| crystal | system | functional | remark | polarization reversal barrier [meV per formula unit] |
|---|---|---|---|---|
| vacancy-compensated Ga-doped Pca2₁ ZrO<sub>2</sub>, Ga on 6.25% of cation sites and vacancies on 1.56% of O sites | film orientation (001), biaxial strain -2%, one Zr<sub>30</sub>Ga<sub>2</sub>O<sub>63</sub> SQS, switching path: uniform, polar ↔ spacer layer swap | r2SCAN+rVV10 | not checked against measurements; probably an upper bound | 37.2 |